Within HISS, the Al-for-Si substitution at an undercoordinated Si site (three Si–N back bonds, one dangling bond) near the interface in SiO2-capped Si3N4 (in the amorphous Si3N4, 2.0 Å away from interface 1) (remark: one site in one model; a metastable level in HSE06; the glass itself may hold the carrier; includes a wider rearrangement of the stack; the same calculation in HSE06 missed its lab check) is found to have a transition level above valence band of amorphous Si3N4 (+1/0) of 0.68 eV.